DFT results

formula & space group & method & remark & formation energy [eV/atom] & experiment \\
\hline
Bi3ClO4 & P4/mmm & BEEF-vdW & - & -1.34 & - \\
InGa2NAs2 & Imm2 & r2SCAN meta-GGA & - & -0.20 & - \\
GeLi2PbSeTe3 & Cm & optPBE-vdW & - & -0.56 & - \\
AgAsBaO4 & Cmcm & r2SCAN+D3(BJ)-ATM & - & -1.78 & - \\
KBaBi & F-43m & DFT (PBEsol) & - & -0.69 & - \\
Nb2S8TaZr & P3m1 & r2SCAN meta-GGA & doubtful: it includes the strain energy of another functional's geometry & -1.29 & - \\
Al3GaP2Sb2 & R3m & DFT-LDA & - & -0.26 & - \\
Mo4Pt3Ir & Cmm2 & rev-vdW-DF2 & doubtful: it includes the strain energy of another functional's geometry & -0.36 & - \\
Cl6NiPt & R-3 & r2SCAN meta-GGA & - & -0.70 & - \\
Be5Ti & P6/mmm & DFT (PBEsol) & - & -0.20 & - \\
Ti3HfAl8 & P3m1 & AM05 & doubtful: it includes the strain energy of another functional's geometry & -0.36 & - \\
CMo2 & R-3m & RPA@r2SCAN & - & -0.08 & CMo2 (phase not stated): formation enthalpy -10.9 kcal/mol (298 K) \\
Al3Cu2Ru & P4/mmm & AM05 & - & -0.42 & - \\
Ir4ScSr & F-43m & RPA@r2SCAN & doubtful: it includes the strain energy of another functional's geometry & -0.43 & - \\
SnTi2V & Ama2 & WC & doubtful: it includes the strain energy of another functional's geometry & -0.22 & - \\
HfInRhRu & F-43m & WC & - & -0.64 & - \\
C4HfZr3 & Pm-3m & DFT-LDA & - & -0.97 & - \\
AgCoIr & I4mm & r2SCAN meta-GGA & - & 0.27 & - \\
BaIn2P2 & R-3m & DFT-LDA & - & -0.62 & - \\
GaSiO3 & P-31m & DFT (PBEsol) & - & -2.35 & - \\
CaIn5Zn & P4/mmm & AM05 & - & -0.17 & - \\
AlMg3Y3Zn2 & P-62m & DFT-LDA & - & -0.28 & - \\
Ge4Hf3TiZr4 & I-42m & DFT (PBEsol) & - & -0.71 & - \\
KS2Tl & P-6m2 & SCAN & doubtful: it includes the strain energy of another functional's geometry & -0.71 & - \\
Al4BaS4Se4Sr & C222 & PBEsol+D3(BJ) & - & -1.47 & - \\
Cd2P3SbSi2 & C2 & PET-OMat-S (machine-learned potential) & - & -0.11 & - \\
Mg6CuGa2 & P-62m & MS-B86bl & - & -0.12 & - \\
Au2TiAl & Fm-3m & DFT (PBEsol) & - & -0.48 & - \\
Mo2NiRh & Pmmm & DFT (PBEsol) & - & -0.10 & - \\
Ag2BeSe4Ti & I-4 & AM05 & - & -0.53 & - \\
Nb2Ru & P4/mmm & r2SCAN meta-GGA & - & -0.22 & - \\
BaITe & Immm & PET-MAD-S 1.6 (machine-learned potential) & - & -1.86 & - \\